Formula & Space group & System & Method & Remark & Result \\
\hline
TaNbSi & P3m1 & - & PBEsol & - & resistivity times mean free path, ρλ (mean over directions) 12.36 10⁻¹⁶ Ω m²; resistivity times mean free path, ρλ (in the basal plane) 11.15 10⁻¹⁶ Ω m²; resistivity times mean free path, ρλ (along c) 15.76 10⁻¹⁶ Ω m²; Poisson's ratio (Hill average) 0.395; longitudinal speed of sound in a polycrystal 4.785 km/s; transverse speed of sound in a polycrystal 1.994 km/s \\
ordered Hf$_{0.5}$Ti$_{0.5}$Ge & P4/mmm & - & r²SCAN & - & resistivity times mean free path, ρλ (mean over directions) 34.67 10⁻¹⁶ Ω m²; resistivity times mean free path, ρλ (in the basal plane) 34.99 10⁻¹⁶ Ω m²; resistivity times mean free path, ρλ (along c) 34.06 10⁻¹⁶ Ω m²; Poisson's ratio (Hill average) 0.323 \\
HfWSi & P3m1 & - & r²SCAN & - & resistivity times mean free path, ρλ (mean over directions) 22.17 10⁻¹⁶ Ω m²; resistivity times mean free path, ρλ (in the basal plane) 17.79 10⁻¹⁶ Ω m²; resistivity times mean free path, ρλ (along c) 43.75 10⁻¹⁶ Ω m²; Poisson's ratio (Hill average) 0.403; longitudinal speed of sound in a polycrystal 4.118 km/s; transverse speed of sound in a polycrystal 1.661 km/s \\
CsCl-type HfRu & - & - & PBE & - & resistivity times mean free path, ρλ (mean over directions) 21.01 10⁻¹⁶ Ω m² \\
NiCuAl & P3m1 & - & r²SCAN & - & resistivity times mean free path, ρλ (mean over directions) 8.736 10⁻¹⁶ Ω m²; resistivity times mean free path, ρλ (in the basal plane) 9.114 10⁻¹⁶ Ω m²; resistivity times mean free path, ρλ (along c) 8.066 10⁻¹⁶ Ω m²; Poisson's ratio (Hill average) 0.327; longitudinal speed of sound in a polycrystal 5.829 km/s; transverse speed of sound in a polycrystal 2.957 km/s \\
NbMo & P4/nmm & SL with (m, n) = (2, 2) & PBEsol & - & resistivity times mean free path, ρλ (mean over directions) 6.652 10⁻¹⁶ Ω m²; resistivity times mean free path, ρλ (in the basal plane) 6.425 10⁻¹⁶ Ω m²; resistivity times mean free path, ρλ (along c) 7.160 10⁻¹⁶ Ω m²; Poisson's ratio (Hill average) 0.322; longitudinal speed of sound in a polycrystal 6.092 km/s; transverse speed of sound in a polycrystal 3.119 km/s \\
TaWN & P3m1 & - & PBEsol & - & resistivity times mean free path, ρλ (mean over directions) 6.353 10⁻¹⁶ Ω m²; resistivity times mean free path, ρλ (in the basal plane) 6.934 10⁻¹⁶ Ω m²; resistivity times mean free path, ρλ (along c) 5.442 10⁻¹⁶ Ω m²; Poisson's ratio (Hill average) 0.350; longitudinal speed of sound in a polycrystal 5.252 km/s; transverse speed of sound in a polycrystal 2.520 km/s \\
ZrWN & P3m1 & - & r²SCAN & - & resistivity times mean free path, ρλ (mean over directions) 13.14 10⁻¹⁶ Ω m²; resistivity times mean free path, ρλ (in the basal plane) 13.63 10⁻¹⁶ Ω m²; resistivity times mean free path, ρλ (along c) 12.27 10⁻¹⁶ Ω m²; Poisson's ratio (Hill average) 0.286; longitudinal speed of sound in a polycrystal 5.963 km/s; transverse speed of sound in a polycrystal 3.263 km/s \\
RuCuAl$_2$ & P4/mmm & - & r²SCAN & - & resistivity times mean free path, ρλ (mean over directions) 12.13 10⁻¹⁶ Ω m²; resistivity times mean free path, ρλ (in the basal plane) 11.81 10⁻¹⁶ Ω m²; resistivity times mean free path, ρλ (along c) 12.80 10⁻¹⁶ Ω m²; Poisson's ratio (Hill average) 0.263; longitudinal speed of sound in a polycrystal 6.624 km/s; transverse speed of sound in a polycrystal 3.755 km/s \\
RuCuNb$_2$ & P4/mmm & - & r²SCAN & - & resistivity times mean free path, ρλ (mean over directions) 11.10 10⁻¹⁶ Ω m²; resistivity times mean free path, ρλ (in the basal plane) 8.680 10⁻¹⁶ Ω m²; resistivity times mean free path, ρλ (along c) 25.04 10⁻¹⁶ Ω m²; Poisson's ratio (Hill average) 0.391; longitudinal speed of sound in a polycrystal 5.351 km/s; transverse speed of sound in a polycrystal 2.264 km/s \\
TaRuRhAl & P4mm & - & PBEsol & - & resistivity times mean free path, ρλ (mean over directions) 10.10 10⁻¹⁶ Ω m²; resistivity times mean free path, ρλ (in the basal plane) 10.82 10⁻¹⁶ Ω m²; resistivity times mean free path, ρλ (along c) 8.916 10⁻¹⁶ Ω m²; Poisson's ratio (Hill average) 0.322; longitudinal speed of sound in a polycrystal 5.509 km/s; transverse speed of sound in a polycrystal 2.823 km/s \\
W$_2$RuCu & I4/mmm & - & PBEsol & - & resistivity times mean free path, ρλ (mean over directions) 9.546 10⁻¹⁶ Ω m²; resistivity times mean free path, ρλ (in the basal plane) 8.390 10⁻¹⁶ Ω m²; resistivity times mean free path, ρλ (along c) 13.18 10⁻¹⁶ Ω m²; Poisson's ratio (Hill average) 0.346 \\
AuCuIn$_2$ & P$\bar{3}$m1 & - & PBEsol & - & resistivity times mean free path, ρλ (mean over directions) 8.449 10⁻¹⁶ Ω m²; resistivity times mean free path, ρλ (in the basal plane) 8.393 10⁻¹⁶ Ω m²; resistivity times mean free path, ρλ (along c) 8.564 10⁻¹⁶ Ω m²; Poisson's ratio (Hill average) 0.403 \\
Li3Au & Fm-3m & -3% uniaxial strain along [001] & PBEsol & doubtful: the differences between the cells may be largely numerical noise or rounding & resistivity times mean free path, ρλ (mean over directions) 12.01 10⁻¹⁶ Ω m²; resistivity times mean free path, ρλ (in the basal plane) 11.88 10⁻¹⁶ Ω m²; resistivity times mean free path, ρλ (along c) 12.28 10⁻¹⁶ Ω m² \\
IrCu & P4/mmm & - & PBEsol & - & resistivity times mean free path, ρλ (mean over directions) 4.395 10⁻¹⁶ Ω m²; resistivity times mean free path, ρλ (in the basal plane) 4.053 10⁻¹⁶ Ω m²; resistivity times mean free path, ρλ (along c) 5.289 10⁻¹⁶ Ω m²; Poisson's ratio (Hill average) 0.354; longitudinal speed of sound in a polycrystal 4.765 km/s; transverse speed of sound in a polycrystal 2.265 km/s \\